DFT results

PBEsol run on ZrTiO4 (Pmn21), (100) surface, 5.8 Å film finished: mean distance to the nearest neighbour = 1.839 Å, distance between the film's outermost nuclei = 5.124 Å, shortest distance between two atoms = 1.802 Å